First-principles data

| Crystal | Symmetry | Case | Method | Remark | Result |
|---|---|---|---|---|---|
| clean (111) facet of Cu₂O | - | ordered monolayer of the sulfonic acid C18H38O3S (R-SO3H → RSO3* + H*, R = octadecyl, H* on a surface anion), grafting density 4.84 molecules/nm², 3 per simulation cell | rev-vdW-DF2 | this kind of calculation missed its lab check; such tilts were far too large; a non-stoichiometric surface may be more stable; not every molecule is bonded to the surface; protons moved, so the layer isn't quite the equation's product; includes a rearrangement of the surface | mean tilt of the tails from the surface normal 32 degrees |
| SiCl₃I_ad → SiCl₃_ad + I_ad on δ-Ni₂Si (100) (Ni-terminated, axes b < a < c) | - | - | r2SCAN+rVV10//rev-vdW-DF2 | not checked against measurements | reaction energy (each species adsorbed separately) -1.72 eV |
| a-SiO₂, surface OH number density = 4.1 per nm² | - | etch step (*O)SiF3 + HF(g) + H2O(g) → *OH + H2O(g) + SiF4(g) (HF breaking the last Si-O back bond, with H2O as the proton's relay; once the site has reacted with 2 HF), initial first coordination shell of one Si: F at 1.57, 1.57, 1.57 Å and O at 1.59 Å, in-plane cell area 1.45 nm² | ωB97M-V//r2SCAN+rVV10 | r2SCAN+rVV10 missed its lab check on barriers; one patch of a glass that a learned potential made; one site of one small amorphous model; the surface is metastable, as it has a lower form | activation barrier (from the adsorbed state) 0.51 eV; transition-state energy (relative to the separated reactants) -0.84 eV; reverse barrier (from an intermediate) 0.11 eV; overall barrier (largest rise from any state to a later one, desorption included) 1.31 eV |
| amorphous In-Ga-Zn-O (In:Ga:Zn = 4:2:3) | - | In atom (bonded to 6 O; 2.53 Å from the defect) at interstitial H (charge +1; as a hydroxyl; nearest metals Zn at 2.5 Å, Zn at 2.5 Å, In at 2.5 Å, Ga at 2.8 Å and Ga at 2.8 Å) | r2SCAN | such values missed their lab check, which had only other elements; a learned potential made the glass | quadrupole coupling C_Q of ¹¹⁵In -369 MHz; field-gradient asymmetry η 0.27 |
| GaN | P6₃mc | Se_N at the (0001) I2 stacking fault, net charge +1 e | PBEsol on r2SCAN geometries | not checked against measurements | segregation energy (on the site nearest the fault plane, negative if bound, from the side of the polar fault on which the guest's energy is lower) 0.016 eV; segregation energy (on the lowest site near the fault, negative if bound, from the side of the polar fault on which the guest's energy is lower) -0.014 eV |
| anatase TiO₂ with 4 Ti replaced by Ge in a supercell of 8 formula units | - | single SQS, zero stress, space group P2221, ideal anatase axes with a ≤ b | r2SCAN+rVV10 | this method missed its lab check | soft-mode frequency along a 303 cm-1; soft-mode frequency along b 303 cm-1; soft-mode frequency along c 437 cm-1; soft-mode share of the ionic permittivity along a 0.25; soft-mode share of the ionic permittivity along b 0.25; soft-mode share of the ionic permittivity along c 0.82 |
| Mo(cyclo[CCHCHCHCH])Cp adsorbed on Mo(111) | - | - | rev-vdW-DF2 | this method missed its lab check | formation energy (against Mo(s), CH4(g) and H2(g)) 7.93 eV |
| N adatom on Ru(0001) precovered with 5.9 N atoms per nm² | - | slab cell with a surface area of 1.02 nm² | optB88-vdW//rev-vdW-DF2 | the same calculation in rev-vdW-DF2 missed its lab check on clean surfaces | formation energy (against NH3(g) and H2(g)) 0.70 eV; change in adsorption energy from the clean surface (positive if weaker) 1.07 eV |
| Co(C₂H₅)Cl on the Al/Co-terminated (110) surface of CoAl | - | - | RPBE//rev-vdW-DF2 | the same calculation in rev-vdW-DF2 missed its lab check; the program warned about an electronic state | formation energy (against Co(s), CH4(g), HCl(g) and H2(g)) 1.45 eV |
| hexagonal La₂O₃ | - | nearest-neighbor Hᵢ–Hᵢ pair, charge +2, on the O site with 4 La at 2.37 to 2.45 Å, atom: O with 1 H at 0.99 Å, 6 La at 2.64 to 3.05 Å and 1 O at 2.68 Å, 1.0 Å from the defect | r2SCAN ΔSCF | such values missed their lab check | core-level O 1s binding-energy shift (relative to the same site in the perfect crystal) 2.60 eV; core-level O 1s binding-energy shift (relative to the mean over O's sites in the perfect crystal) 2.34 eV; initial-state part of the O 1s shift (relative to the same site in the perfect crystal) 1.67 eV; final-state (screening) part of the O 1s shift (relative to the same site in the perfect crystal) 0.93 eV |
| a Si vacancy with added 4 H near the interface of SiO2 on Si(001) (model 3) | - | 3.4 Å into the Si from interface 1 | HSE06 | one site in one model; includes a wider rearrangement of the stack; not checked against measurements | binding energy (positive if bound) relative to 4 separate atoms of interstitial H 8.3 Å into the Si (Fermi level at the CBM of Si) 7.63 eV |
| bare (110) face of RuAl | - | surface Al atom (bonded to 6 Ru and 4 Al, and to I of the adsorbate; 0.1 Å below the adsorbate-free surface's top heavy atom; one of 2 alike) beside intact adsorbed SiI4, coverage 1.00 × 10¹⁴ cm⁻² | RPBE ΔSCF on r2SCAN+rVV10 geometries | its lab check passed, but had no case like this; its calibration, in a metal, may not carry over; at best metastable, as a reacted form is lower | core-level Al 2p3/2 binding energy (from the Fermi level, calibrated to one measured line) 72.01 eV |
| non-crystalline TiO₂ with 4.1 surface OH groups per square nanometer | - | H2O adsorbed on a full inhibitor layer of butanethiol (bound by BuSH + OH* → C4H9S* + H2O; 2.7 per nm²), 10 Pa gas pressure, 1.46 nm² cell | transition-state theory on rev-vdW-DF2//r2SCAN+rVV10 | r2SCAN+rVV10 missed its lab check on layers' densities and losses; one patch of a glass that a learned potential made | log10 of the equilibrium fractional coverage by the intact molecule, ignoring reactions (250 °C) -4.9 |
| wurtzite AlN with Mg on 25% of the cation sites and Ge on 25% of the cation sites | - | stress-free, one quasi-random Al24Mg12Ge12N48 cell | r2SCAN | not checked against measurements | lattice constant a 3.175 Å; lattice constant c 5.086 Å |
| isolated slab of 8 cation layers cleaved from bulk α-Al₂O₃ (corundum, R-3c) along the (0001) plane | - | orientation given for a 4.8 × 4.8 × 13.0 Å bulk cell, each surface carrying 2 adsorbed HF per 20 Å² | r2SCAN+rVV10 | not checked against measurements | surface energy (mean of both faces, relative to the crystal and free HF at 0 K) -0.8 J/m²; energy relative to the bulk α (corundum, R-3c) phase and free HF at 0 K -120.7 meV per cation; energy change from the bare film (per HF taken up, negative if favorable) -1.794 eV |
| (100) face of β-ZrF₄ | - | reaction Zr* + 4 F* + 4 HI(g) → Zr vacancy + ZrI4(g) + 4 HF(g) at a top Zr atom (originally bonded to 6 F), 1.54 nm² slab cell | RPBE//r2SCAN+rVV10 | r2SCAN+rVV10 missed its lab check on which materials etch | overall reaction energy per atom removed 2.05 eV |
| the gas-phase reaction Zn(iBu)2 → ZnH(iBu) + Me2C=CH2 | - | - | ωB97M(2)//PBE0-D3(BJ) | not checked against measurements | reaction enthalpy at 298 K 94.6 kJ/mol |
| non-crystalline InGaZnO₄ formed by cooling at 3 kelvin per picosecond | - | O atom (bonded to 1 In, 1 Ga and 1 Zn; 2.48 Å from the defect) at interstitial H (charge -1; as H on metal; nearest metals Ga at 1.6 Å, Zn at 1.8 Å, Zn at 2.5 Å, Ga at 2.6 Å and Zn at 2.7 Å) | LAK on r2SCAN geometries | such values missed their lab check; a learned potential made the glass; usually not the lowest form at this charge | quadrupole coupling C_Q of ¹⁷O 2.81 MHz |
| anatase TiO₂ with 1 Ti replaced by Sn in a supercell of 8 formula units | - | unstressed P-42m structure, a ≤ b in the ideal anatase setting | PBEsol | the same calculation in PBEsol on the r2SCAN+rVV10 structure missed its lab check | optical permittivity along a 6.38; optical permittivity along b 6.38; optical permittivity along c 5.94 |
| glassy AlN | - | one H2 molecule, most stable site in a single supercell, center 2.25 Å from the nearest unperturbed host atom, shortest guest–host distance d(H–N) = 2.01 Å, static | r2SCAN+rVV10 | a learned potential made the glass; for the intact gas, which may also react with the glass | Bader charge of the molecule -0.08 e; bond length in the molecule 0.754 Å; largest displacement of an atom of the glass 0.08 Å; strain energy of the glass 0.05 eV |
| Pt₈In₂As | P4/mmm | DFT-r2SCAN optimised crystal structure | HSE06 | - | ballistic conductance per area (across the (001) plane) 0.264 ×10¹⁵ S/m²; ballistic conductance per area (across the (100) plane) 0.353 ×10¹⁵ S/m²; ballistic conductance per area (across the (110) plane) 0.364 ×10¹⁵ S/m²; ballistic conductance per area (across the (101) plane) 0.346 ×10¹⁵ S/m²; ballistic conductance per area (across the (111) plane) 0.360 ×10¹⁵ S/m² |
| L12 Pt₃Al | - | DFT-r2SCAN optimised crystal structure | PBEsol + Boltzmann transport with a constant mean free path | the same calculation in r2SCAN missed its lab check; the lattice has imaginary phonons at 295 K in one or more functionals | apparent carrier density from the size of the mean Hall coefficient at 295 K 3.22 ×10²² cm⁻³; Hall mobility at 295 K per nm of mean free path 1.94 cm²/(V s) |
| Si(110) with 100% of its topmost atoms present as Si–H (one H each) | - | band of the antisymmetric Hf-Cl stretch of Cl bonded to Hf (2 modes per cell) at the reacting site after the step Si-H* + HfCl4 → Si-HfCl3* + HCl, 1.3 nm² per periodic cell | PBEsol | the product may have lower forms | harmonic wavenumber (intensity-weighted mean) 391 cm-1 |
| Ga/Nb co-doped tetragonal ZrO₂ (P42/nmc) with 6.25% Ga and 6.25% Nb on the cation sites | - | zero pressure, one Zr₂₈Ga₂Nb₂O₆₄ SQS | HSE06 on r2SCAN+rVV10 geometries | not checked against measurements | highest filled level relative to the polar Pca21 phase's (aligned at the anions) -0.07 eV; lowest empty level relative to the polar Pca21 phase's (aligned at the anions) -0.04 eV |
| loss of one H atom from adsorbed AlH(CH₃)₂ to the Al/Ir-terminated IrAl(110) surface, leaving Al(CH₃)₂* and H* | - | - | RPBE//rev-vdW-DF2 | a bond is so stretched that an adsorbate may be little more than its pieces; it probably has a faster way to split | activation barrier from the adsorbed reactant 0.31 eV |
| surface step IrH(CO)₃* + H* → Ir(CO)₃* + H₂* on the (111) face of iridium | - | - | RPBE//rev-vdW-DF2 | a lower path, on which other bonds change too, may exist | activation barrier from the separately adsorbed reactants 0.95 eV |
| Ge(100)-(2×1), with one SH and one H on each dimer, and every SH on the same side of the row | - | recoil ejection of Ge(SH) from the surface, 6.926 eV center-of-mass recoil of Ge(SH) along the outward normal, with its Ge atom 2.38 Å below the highest atom and 3 Ge-Ge bonds to the substrate, cell area 1.28 nm², T = 0 K, one trajectory | r2SCAN molecular dynamics | - | magnetic moment within the Ge(SH)'s atomic spheres (at 173.52 fs) 0.20 μB; magnetic moment within the Ge(SH)'s atomic spheres (at 219.72 fs) 0.26 μB |
| TaCl3 adsorbed on Si-terminated TaSi2(10-12) | - | - | r2SCAN+rVV10//rev-vdW-DF2 | the same calculation in rev-vdW-DF2 missed its lab check; the surface itself rearranges | adsorption energy (negative if bound) -4.47 eV; formation energy (against Ta(s), HCl(g) and H2(g)) -4.60 eV |
| isolated system of one neutral potassium atom and one neutral cadmium atom | - | unrestricted formalism, lowest electronic state obtained | scalar-relativistic r2SCAN | - | net number of unpaired spins (1.3 Å apart) 1; net number of unpaired spins (1.4 Å apart) 1; net number of unpaired spins (1.5 Å apart) 1; net number of unpaired spins (1.6 Å apart) 1; net number of unpaired spins (1.8 Å apart) 1; net number of unpaired spins (2 Å apart) 1 |
| N-doped Ge (Fd-3m, 2.0×10²⁰ cm⁻³, 0.463 at.% substitutional N) | - | periodically doped with neutral impurities, r2SCAN cell parameters from before doping, excluding SOC, CB edge read at the L point | r2SCAN | not checked against measurements; the band edge that is followed isn't the host's outermost in this method | calculated change in the band gap on doping (between the host-like band edges) 0.049 eV |
| unsupported (010) nanosheet comprising 6 cationic layers of m-ZrO₂ (P21/c) | - | each face with 1 O exchanged for NH per 27 Å² | r2SCAN+rVV10 | not checked against measurements | surface stress along the cell's 5.13 Å edge (positive if tensile) 0.39 N/m; surface stress perpendicular to the cell's 5.13 Å edge (positive if tensile) 3.82 N/m; magnitude of the shear surface stress along the cell's 5.13 Å edge 1.15 N/m |
| CH₃O adsorbed on Hf/N-terminated HfN(100) | - | slab cell with a surface area of 1.03 nm² | RPBE//rev-vdW-DF2 | not checked against measurements; the surface itself rearranges; the program warned about an electronic state; may be far too high, as forms that rebuild the surface were set aside | mean formation energy per adsorbate (12.7 per nm², against CH4(g), H2O(g) and H2(g)) 1.16 eV |